Computed values

When Mn₂F₇ [No. 15] is calculated with r²SCAN+U+rVV10, the Mn 3d electron count per atom (filled states) is 4.7, the occupied Mn 3d band center relative to the valence band maximum is -4.58 eV, the F 2p electron count per atom (filled states) is 5.5 and the occupied F 2p band center relative to the valence band maximum is -4.14 eV.

When SrFeTi(PO₄)₃ [No. 161] is calculated with r²SCAN+U, the O 2p electron count per atom (filled states) is 5.1 and the occupied O 2p band center relative to the valence band maximum is -2.99 eV.

We ran r2SCAN meta-GGA on Ca₂NiPd₃Ge₄ [No. 115] and found that its Ni 3d electron count per atom (filled states) is 8.9, its nickel 3d band centre (filled states only, Fermi level at zero) is -1.86 eV, its Pd 4d electron count per atom (filled states) is 9.3, its palladium 4d band centre (filled states only, Fermi level at zero) is -3.79 eV, its Ge 4s electron count per atom (filled states) is 1.5 and its germanium 4s band centre (filled states only, Fermi level at zero) is -8.84 eV.

We ran r2SCAN meta-GGA on Ra₃IrO₆ [No. 12] and found that its Ir 5d electron count per atom (filled states) is 6.0, its occupied Ir 5d band center relative to the valence band maximum is -4.80 eV, its O 2p electron count per atom (filled states) is 5.1 and its occupied O 2p band center relative to the valence band maximum is -2.41 eV.

When CuGaTeS [No. 9] is calculated with r2SCAN meta-GGA, the Cu 3d electron count per atom (filled states) is 9.8, the occupied Cu 3d band center relative to the valence band maximum is -2.10 eV, the Ga 4s electron count per atom (filled states) is 1.1, the occupied Ga 4s band center relative to the valence band maximum is -7.80 eV, the Ga 4p electron count per atom (filled states) is 1.8 and the Te 5s electron count per atom (filled states) is 1.7.

When Ra3Yb4O9 [R32] is calculated with r2SCAN meta-GGA, the Yb 5d electron count per atom (filled states) is 1.4, the occupied Yb 5d band center relative to the valence band maximum is -3.02 eV, the Yb 4f electron count per atom (filled states) is 13, the occupied Yb 4f band center relative to the valence band maximum is -1.60 eV, the O 2p electron count per atom (filled states) is 5.1 and the occupied O 2p band center relative to the valence band maximum is -2.35 eV.

When Pd₈Bi₄S [No. 25] is calculated with r2SCAN meta-GGA, the Pd 4d electron count per atom (filled states) is 9.3, the palladium 4d band centre (filled states only, Fermi level at zero) is -2.76 eV, the Bi 6s electron count per atom (filled states) is 1.8, the bismuth 6s band centre (filled states only, Fermi level at zero) is -11.03 eV, the Bi 6p electron count per atom (filled states) is 3.0 and the bismuth 6p band centre (filled states only, Fermi level at zero) is -3.71 eV.

When Sb(SeH)Se [Pnma] is calculated with r²SCAN+rVV10, the Sb 5s electron count per atom (filled states) is 1.9, the occupied Sb 5s band center relative to the valence band maximum is -8.08 eV, the Sb 5p electron count per atom (filled states) is 2.5, the H 1s electron count per atom (filled states) is 0.6, the occupied H 1s band center relative to the valence band maximum is -5.02 eV and the Se 4p electron count per atom (filled states) is 4.4.